First-principles data

Q: What does r²SCAN+rVV10 give for Li4Mg3In4Cl14 (space group Cmmm)?
A: The heat of formation is -1.77 eV per atom.

Task: estimate the r²SCAN+rVV10 result for Rb2AuF (space group I4/mcm).
Answer: heat of formation -1.50 eV per atom

Q: What does r²SCAN+rVV10 give for B2 VRu (non-spin-polarized)?
A: The heat of formation is -0.28 eV per atom.

Q: What does r²SCAN give for Li2VO3(OH) (space group Pmn2_1)?
A: The heat of formation is -2.23 eV per atom.

Task: estimate the r²SCAN result for Na3Cu3OTe2 (space group P31m).
Answer: heat of formation -0.64 eV per atom

Task: estimate the r²SCAN result for SrHgCd (space group P6_3/mmc).
Answer: heat of formation -0.47 eV per atom

Task: estimate the r²SCAN result for NaLiPdTe2 (space group Cmc2_1).
Answer: heat of formation -0.79 eV per atom

Task: estimate the r²SCAN result for PtSi2As2 (space group Pmmn).
Answer: heat of formation -0.25 eV per atom